{"compound": "Cu₃GaLa₂Sn₄", "space_group": "P-4m2, No. 115", "method": "r2SCAN", "plasma energy [eV]": 2.96, "square root of the mean-square Fermi velocity [×10⁵ m/s]": 5.49, "product of resistivity and mean free path [×10⁻¹⁶ Ω m²]": 35.7, "smallest principal plasma frequency [eV]": 1.54, "max. plasma freq. [eV]": 3.46, "product of resistivity and electron mean free path along the most favourable axis [×10⁻¹⁶ Ω m²]": 27.7}
{"compound": "CuRu₅Si₄", "space_group": "P4/mmm, No. 123", "method": "r2SCAN", "plasma energy [eV]": 5.23, "square root of the mean-square Fermi velocity [×10⁵ m/s]": 4.68, "product of resistivity and mean free path [×10⁻¹⁶ Ω m²]": 10.6, "smallest principal plasma frequency [eV]": 2.99, "max. plasma freq. [eV]": 6.05, "product of resistivity and electron mean free path along the most favourable axis [×10⁻¹⁶ Ω m²]": 8.11}
{"compound": "AuLaPdSn", "space_group": "P-6m2, No. 187", "method": "r2SCAN", "plasma energy [eV]": 3.86, "square root of the mean-square Fermi velocity [×10⁵ m/s]": 5.13, "product of resistivity and mean free path [×10⁻¹⁶ Ω m²]": 18.8, "smallest principal plasma frequency [eV]": 2.45, "max. plasma freq. [eV]": 4.39, "product of resistivity and electron mean free path along the most favourable axis [×10⁻¹⁶ Ω m²]": 15.0}
{"compound": "CdHf", "space_group": "P4/nmm, No. 129", "method": "r2SCAN", "plasma energy [eV]": 4.64, "square root of the mean-square Fermi velocity [×10⁵ m/s]": 5.97, "product of resistivity and mean free path [×10⁻¹⁶ Ω m²]": 15.6, "smallest principal plasma frequency [eV]": 4.10, "max. plasma freq. [eV]": 4.89, "product of resistivity and electron mean free path along the most favourable axis [×10⁻¹⁶ Ω m²]": 14.3}
{"compound": "Ag₂GaSr₅", "space_group": "I4/mcm, No. 140", "method": "r2SCAN", "plasma energy [eV]": 2.23, "square root of the mean-square Fermi velocity [×10⁵ m/s]": 3.23, "product of resistivity and mean free path [×10⁻¹⁶ Ω m²]": 34.1, "smallest principal plasma frequency [eV]": 2.19, "max. plasma freq. [eV]": 2.25, "product of resistivity and electron mean free path along the most favourable axis [×10⁻¹⁶ Ω m²]": 33.0}
{"compound": "FeMg₂Sc₂", "space_group": "I4/mmm, No. 139", "method": "r2SCAN", "plasma energy [eV]": 3.86, "square root of the mean-square Fermi velocity [×10⁵ m/s]": 4.48, "product of resistivity and mean free path [×10⁻¹⁶ Ω m²]": 17.3, "smallest principal plasma frequency [eV]": 1.19, "max. plasma freq. [eV]": 4.66, "product of resistivity and electron mean free path along the most favourable axis [×10⁻¹⁶ Ω m²]": 12.3}
{"compound": "Ni5Pt2Cu", "space_group": "I4/mmm", "method": "r2SCAN", "plasma energy [eV]": 5.62, "square root of the mean-square Fermi velocity [×10⁵ m/s]": 3.50, "product of resistivity and mean free path [×10⁻¹⁶ Ω m²]": 7.52, "smallest principal plasma frequency [eV]": 5.13, "max. plasma freq. [eV]": 5.85, "product of resistivity and electron mean free path along the most favourable axis [×10⁻¹⁶ Ω m²]": 6.98}
{"compound": "BiIn₃Te", "space_group": "P2₁/m, No. 11", "method": "r2SCAN+rVV10", "plasma energy [eV]": 0.75, "square root of the mean-square Fermi velocity [×10⁵ m/s]": 4.89, "product of resistivity and mean free path [×10⁻¹⁶ Ω m²]": 452, "smallest principal plasma frequency [eV]": 0.61, "max. plasma freq. [eV]": 0.87, "product of resistivity and electron mean free path along the most favourable axis [×10⁻¹⁶ Ω m²]": 348}
{"compound": "AlGa₂Zr₂", "space_group": "Fdd2, No. 43", "method": "r2SCAN", "plasma energy [eV]": 3.32, "square root of the mean-square Fermi velocity [×10⁵ m/s]": 3.81, "product of resistivity and mean free path [×10⁻¹⁶ Ω m²]": 18.4, "smallest principal plasma frequency [eV]": 2.62, "max. plasma freq. [eV]": 3.85, "product of resistivity and electron mean free path along the most favourable axis [×10⁻¹⁶ Ω m²]": 14.6}
{"compound": "Au₂Ba₂Sr₃", "space_group": "C2/m, No. 12", "method": "r2SCAN", "plasma energy [eV]": 2.15, "square root of the mean-square Fermi velocity [×10⁵ m/s]": 3.21, "product of resistivity and mean free path [×10⁻¹⁶ Ω m²]": 36.5, "smallest principal plasma frequency [eV]": 1.99, "max. plasma freq. [eV]": 2.25, "product of resistivity and electron mean free path along the most favourable axis [×10⁻¹⁶ Ω m²]": 34.6}
{"compound": "Ir2HfAl", "space_group": "P4/mmm", "method": "r2SCAN", "plasma energy [eV]": 6.24, "square root of the mean-square Fermi velocity [×10⁵ m/s]": 8.26, "product of resistivity and mean free path [×10⁻¹⁶ Ω m²]": 11.2, "smallest principal plasma frequency [eV]": 5.76, "max. plasma freq. [eV]": 7.10, "product of resistivity and electron mean free path along the most favourable axis [×10⁻¹⁶ Ω m²]": 8.72}
{"compound": "Au₈In₂Sb", "space_group": "C2/m, No. 12", "method": "r2SCAN", "plasma energy [eV]": 4.93, "square root of the mean-square Fermi velocity [×10⁵ m/s]": 8.07, "product of resistivity and mean free path [×10⁻¹⁶ Ω m²]": 17.5, "smallest principal plasma frequency [eV]": 4.70, "max. plasma freq. [eV]": 5.14, "product of resistivity and electron mean free path along the most favourable axis [×10⁻¹⁶ Ω m²]": 16.1}
{"compound": "Hf₂InTe₄", "space_group": "P2/m, No. 10", "method": "r2SCAN+rVV10", "plasma energy [eV]": 2.77, "square root of the mean-square Fermi velocity [×10⁵ m/s]": 5.05, "product of resistivity and mean free path [×10⁻¹⁶ Ω m²]": 33.1, "smallest principal plasma frequency [eV]": 0.97, "max. plasma freq. [eV]": 3.37, "product of resistivity and electron mean free path along the most favourable axis [×10⁻¹⁶ Ω m²]": 21.8}
{"compound": "Mg₃P₂Rh₂", "space_group": "Pbcm, No. 57", "method": "r2SCAN", "plasma energy [eV]": 2.65, "square root of the mean-square Fermi velocity [×10⁵ m/s]": 3.94, "product of resistivity and mean free path [×10⁻¹⁶ Ω m²]": 30.0, "smallest principal plasma frequency [eV]": 2.10, "max. plasma freq. [eV]": 3.23, "product of resistivity and electron mean free path along the most favourable axis [×10⁻¹⁶ Ω m²]": 21.8}
{"compound": "Pt₃Y₅", "space_group": "P6₃/mcm, No. 193", "method": "r2SCAN", "plasma energy [eV]": 2.45, "square root of the mean-square Fermi velocity [×10⁵ m/s]": 2.45, "product of resistivity and mean free path [×10⁻¹⁶ Ω m²]": 21.1, "smallest principal plasma frequency [eV]": 2.03, "max. plasma freq. [eV]": 3.13, "product of resistivity and electron mean free path along the most favourable axis [×10⁻¹⁶ Ω m²]": 13.3}
{"compound": "InPd₂Sr₆", "space_group": "Immm, No. 71", "method": "r2SCAN", "plasma energy [eV]": 2.18, "square root of the mean-square Fermi velocity [×10⁵ m/s]": 3.04, "product of resistivity and mean free path [×10⁻¹⁶ Ω m²]": 36.1, "smallest principal plasma frequency [eV]": 1.68, "max. plasma freq. [eV]": 2.70, "product of resistivity and electron mean free path along the most favourable axis [×10⁻¹⁶ Ω m²]": 28.5}